Benchmark for Na2SnS3·7H2O (P-1)

### Density
| source | value | notes |
|---|---|---|
| r2SCAN+rVV10 | 2.01 g/cm³ | calculated |
| measured | 1.97 g/cm³ | triclinic, directly measured |
| measured | 1.945 g/cm³ | triclinic, calculated from X-ray cell |